First-principles data

The band of the O-H stretch of weakly hydrogen-bonded OH bonded to Si and Y (one mode per cell) at the reacting site after the step Y-O-H* + HfCl4 → Y-O-HfCl3* + HCl (earlier: YCp3 binds at O-H and loses Cp as CpH, then H2O replaces the grafted group's Cp with OH, releasing CpH (twice)) on α-cristobalite SiO2(101) with 4.9 single silanols per nm² (1.6 nm² cell) was studied in r2SCAN+rVV10 (remark: not checked against measurements; one OH had gained or lost an atom beforehand, which the equation doesn't show; the product may have lower forms), where its integrated IR absorption intensity per cell, polarised along the surface normal equals 180 km/mol.
Within PBEsol, the band of the scissor of NH2 bonded to Si (4 modes per cell) at the reacting site after the step N-H* + HfI4 → N-HfI3* + HI on β-phase Si3N4 (0001) surface with areal densities of 6.0 NH2/nm² and 6.0 NH/nm² (1.5 nm² supercell) (remark: not checked against measurements; the product may have lower forms) is found to have an integrated IR absorption intensity per cell, polarised along the surface normal of 57 km/mol.
The band of the C-H stretch of CH3 bonded to C (the higher in wavenumber of 2 such; one mode per cell) at the reacting site after the step Pt(MeCp)Me3 → Pt(MeCp)Me2* + Me* on pristine Ir(111) slab (1.0 nm² supercell) was studied in PBEsol (remark: not checked against measurements; other bonds also changed, which the equation doesn't show; the product may have lower forms), where its integrated IR absorption intensity per cell, polarised along the surface normal equals 1.8 km/mol.
The band of the Al-O stretch of OH bonded to Al and Mo (one mode per cell) at the reacting site after the step O-H* + MoO2Cl2 → O-MoO2Cl* + HCl on AlN(10-10) with 1 ML OH atop surface Al and 1 ML H atop surface N (one per site) (0.9 nm² supercell) was studied in r2SCAN+rVV10 (remark: not checked against measurements; the product may have lower forms), where its integrated IR absorption intensity per cell, polarised along the surface normal equals 15 km/mol.
The band of the In-O stretch of OH bonded to Al and In (mixed with the bend of OH bonded to Al and In; the lower in wavenumber of 2 such; one mode per cell) at the reacting site before the step O-H* + O-AlMe2* → (O)2AlMe* + CH4 (earlier: AlMe3 monomer binds at O-H and loses Me as CH4) on amorphous InGaZnO4 with 6.9 OH/nm² (1.2 nm² supercell) was studied in PBEsol (remark: not checked against measurements; one small patch, and a learned potential made the glass; less sure, as it couples to atoms that were held), where its integrated IR absorption intensity per cell, polarised along the surface normal equals 1.1 km/mol.
The band of the Si-Si stretch of SiH3 bonded to Si (mixed with the motion of the slab's own bonds; one mode per cell) at the reacting site after the step SiH3CH3(g) → SiH3* + CH3* (at two bonded surface atoms (bare Si and bare Si)) on H-terminated Si(110) (apart from the reaction site) (1.3 nm² supercell) was studied in PBEsol (remark: not checked against measurements; the product may have lower forms; less sure, as it couples to atoms that were held), where its integrated IR absorption intensity per cell, polarised along the surface normal equals 0.2 km/mol.
The band of the antisymmetric deformation of CH3 bonded to N (mixed with the antisymmetric deformation of CH3 bonded to Si; the 2nd highest in wavenumber of 3 such; 2 modes per cell) at the reacting site after the step SiMe3(NMe2) → SiMe3* + NMe2* on p(2×2)-O on Ru(0001) at a quarter monolayer in hcp hollows (1.0 nm² supercell) was studied in r2SCAN+rVV10 (remark: not checked against measurements; the product may have lower forms), where its integrated IR absorption intensity per cell, polarised along the surface normal equals 0.8 km/mol.
The band of the Ge-O stretch of O bonded to Ge and Mo (one mode per cell) at the reacting site before the step MoO2Cl* → MoO2* + Cl* (earlier: MoO2Cl2 dissociates at its bond to Cl) on clean p(2×2)-reconstructed Ge(100) surface with asymmetric dimers (1.3 nm² supercell) was studied in rev-vdW-DF2 (remark: not checked against measurements), where its integrated IR absorption intensity per cell, polarised along the surface normal equals 4.5 km/mol.
Within r2SCAN+rVV10, the band of the O-H stretch of hydrogen-bonded OH bonded to two Al (the lower in wavenumber of 2 such; 2 modes per cell) at the reacting site before the step O-SiMe3* + TiCl4 → O-TiCl3* + SiMe3Cl (earlier: SiMe3(NMe2) binds at O-H and loses NMe2 as HNMe2) on α-Al2O3(0001) (hydroxylated, bridging OH: 15.3 nm⁻²) (1.4 nm² supercell) (remark: not checked against measurements) is found to have an integrated IR absorption intensity per cell, polarised along the surface normal of 2.0 km/mol.
The band of the Mo-O stretch of O bonded to Mo and Pt (one mode per cell) at the reacting site after the step MoO2Cl2 → MoO2Cl* + Cl* on pristine Pt(111) slab (1.1 nm² supercell) was studied in PBEsol (remark: not checked against measurements; the product may have lower forms), where its integrated IR absorption intensity per cell, polarised along the surface normal equals 0.7 km/mol.